DFT results

According to DFT (PBEsol), the (110) surface of Ba5Sr4Mg [P4/mmm] (9.2 Å film) (remark: doubtful) has a N(E) within ~0.2 eV of EF of 1.541 states/eV per atom. According to vdW-DF2, tetragonal Al5Ni3Pt2 [P4/mmm] has a N(E) within ~0.4 eV of EF of 0.394 states/eV per atom. At the DFT (PBEsol) level, the (10-10) trigonal Cu2Pt surface [P-3m1] (6.9-Å-thick slab) shows a workfunction of 5.07 eV. At the HISS level, the (11-20) surface of InVSe2 [P-6m2] (4.9 Å film) (remark: doubtful) shows a calculated band gap of 0.44 eV.